According to r2SCAN+rVV10 on rescaled r2SCAN geometries, C bound to the B vacancy in hexagonal zirconium diboride (ZrB2) [P6/mmm, #191] (C next to 3 B) (remark: not checked against measurements) has an interstitial C–vacancy binding energy without zero-point correction (positive = attractive) of 6.04 eV and a vacancy trap binding energy for the carbon interstitial (attraction positive, r2SCAN ZPVE included) of 6.09 eV. At the RPBE on rescaled r2SCAN geometries level, C bound to the Si vacancy in cubic trimolybdenum silicide (Mo3Si) [Pm-3n, #223] (C next to 6 Mo) (remark: not checked against measurements) shows an interstitial C–vacancy binding energy without zero-point correction (positive = attractive) of 2.43 eV and a vacancy trap binding energy for the carbon interstitial (attraction positive, r2SCAN ZPVE included) of 2.49 eV. At the RPBE on rescaled r2SCAN geometries level, C trapped at a vacancy of Si in RhSi [Pnma] (C next to 5 Rh) (remark: not checked against measurements) shows an interstitial C–vacancy binding energy without zero-point correction (positive = attractive) of 1.85 eV and a vacancy trap binding energy for the carbon interstitial (attraction positive, r2SCAN ZPVE included) of 1.90 eV. At the r2SCAN+rVV10 on rescaled r2SCAN geometries level, the C–vacancy complex in hexagonal hafnium (Hf) [P63/mmc, #194] (C next to 6 Hf) (remark: not checked against measurements; a site further from the vacancy may bind it more) shows an interstitial C–vacancy binding energy without zero-point correction (positive = attractive) of -0.06 eV and a vacancy trap binding energy for the carbon interstitial (attraction positive, r2SCAN ZPVE included) of -0.06 eV. At the r²SCAN level, C trapped at a vacancy of Si in Ti5Si3 [P63/mcm] (C next to 6 Ti) (remark: not checked against measurements) shows an interstitial C–vacancy binding energy without zero-point correction (positive = attractive) of 0.28 eV and an interstitial C–vacancy binding energy including zero-point energy (positive = attractive) of 0.28 eV.